1. Al3Ru3W2 (space group P-6m2, hexagonal): PET-OMat-S (machine-learned potential) (remark: without LO-TO splitting) top optical phonon 377 cm-1
2. ordered InP0.75Sb0.25 (space group Amm2, orthorhombic): PET-MAD-S 1.6 (machine-learned potential) lowest optical phonon at the zone centre (negative if imaginary) 39.12 cm⁻¹
3. AlCa2NaS4 (space group I-42m, tetragonal): DFT (PBEsol) hole mass (harmonic mean over directions) 1.722 m_e
4. HfPt2Zn (space group P4/mmm): PET-MAD-S 1.6 (machine-learned potential) lowest optical phonon at the zone centre (negative if imaginary) 48.90 cm⁻¹
5. Rb4HI2Cl (space group Cmmm, orthorhombic): DFT (PBEsol) (remark: doubtful: the cell and its end members may not have kept one structure) energy of mixing from Rb4HCl3 and Rb4HI3 in the Cmmm structure 38.16 meV/atom
6. W2SrBaO8 (space group I-4, tetragonal): DFT (LDA) transverse speed of sound in a polycrystal 2.118 km/s, elastic Debye temperature 287.5 K
7. V2Au (space group C2/m), -1.6% uniaxial strain along [001]: hybrid DFT (HSE06) volume 14.5 Å³/atom
8. Cs2KLaI6 (space group Fm-3m): DFT (r2SCAN) computed band gap 3.72 eV
9. Al2CuIr (space group Cmme, orthorhombic): BEEF-vdW energy of formation -0.66 eV/atom
10. Y2NBi (space group P4/nmm), +1% biaxial strain in the (110) plane: hybrid DFT (HSE06) lowest optical phonon at the zone centre (negative if imaginary) 49.23 cm⁻¹
11. ZnIrBa2O6 (space group Fm-3m, cubic), under biaxial strain of +1% in the (001) plane: DFT (LDA) (remark: not the ground state) net moment 0.20 μB/atom
12. AgYAs (space group P-6m2, hexagonal): PET-OMat-S (machine-learned potential) energy of formation -0.68 eV/atom
13. InAl3PSb3 (space group R3m): PET-OMat-S (machine-learned potential) energy of formation -0.19 eV/atom
14. Au5Mn (space group P-62m, hexagonal), +6.75% shear, axes [0001] and [1-100]: DFT (r2SCAN) mean distance to the nearest neighbour 2.827 Å, shortest distance from Mn to its first shell of neighbours 2.808 Å, longest distance from Mn to its first shell of neighbours 3.002 Å
15. HfSe (space group P-6m2, hexagonal): SCAN density of states within about 0.2 eV of the Fermi level 0.070 states/eV per atom
16. Ag6TeSe6 (space group R-3m, rhombohedral): SevenNet-0 (machine-learned potential) volume 24.8 Å³/atom
17. ordered Sc0.4In0.6N (space group Imm2, orthorhombic): DFT (r2SCAN) energy of formation -0.79 eV/atom
18. TeSe3O12 (space group P2, monoclinic), +4.5% shear, axes [001] and [010]: CHGNet 0.3.0 (machine-learned potential) energy relative to the unstrained cell 2.882 meV/atom, shear stress 1.745 GPa
19. AlScO3 (space group P21/m, monoclinic): DFT (r2SCAN) hole mass (harmonic mean over directions) 2.218 m_e, shear modulus (Hill average) 77.44 GPa, Young's modulus (Hill average) 200.2 GPa, Poisson's ratio (Hill average) 0.293, longitudinal speed of sound in a polycrystal 8.879 km/s; vs lab value: AlScO3 (Pnma): longitudinal speed of sound = 9.25 km/s (polycrystal, bulk density 4.15 g/cm3); AlScO3 (perovskite, Pnma): shear modulus = 140 GPa (isotropic aggregate value)
20. HgLi2SiSe2Te2 (space group Fmm2, orthorhombic), +1.2% shear, axes [010] and [100]: DFT (r2SCAN) (remark: without LO-TO splitting) top optical phonon 403 cm-1
21. Ga2Cs2Br3Cl3 (space group P1, triclinic): DFT (PBEsol) bulk modulus 8 GPa
22. GaTlCl2F4 (space group C2/m, monoclinic): DFT (PBEsol) (remark: doubtful) static permittivity 11.2
23. Heusler Rh2CuSn (space group Fm-3m): PET-OMAD-S (machine-learned potential) longitudinal speed of sound in a polycrystal 4.897 km/s, transverse speed of sound in a polycrystal 2.349 km/s, elastic Debye temperature 323.7 K
24. ordered YP0.25Sb0.75 (space group Cmmm, orthorhombic): DFT (LDA) volume 26.1 Å³/atom